DFT results

* the reaction Al(Me-amd)I* → Al(Me-amd)* + I* on Al-terminated NiAl(100), Me-amd: N,N'-dimethylacetamidinate: harmonic transition-state theory on RPBE//rev-vdW-DF2 log10(k1/s⁻¹), forward step, T = 200 °C 5.2, log10(k1/s⁻¹), forward step, T = 300 °C 6.5, log10(k1/s⁻¹), forward step, T = 400 °C 7.4, log10 of the reverse reaction rate per site in s⁻¹ at unit coverages and 300 °C 6.3
* elementary step RhO(chd)(ads) → Rh(chd)(ads) + O(ads) on Rh(211), chd: 1,3-cyclohexadiene: harmonic transition-state theory on rev-vdW-DF2 (remark: this method missed its lab check on barriers; an adsorbate's ring lies on the surface, and has nearly left its metal) log10(k1/s⁻¹), forward step, T = 200 °C 11.4, log10(k1/s⁻¹), forward step, T = 300 °C 11.6, log10(k1/s⁻¹), forward step, T = 400 °C 11.7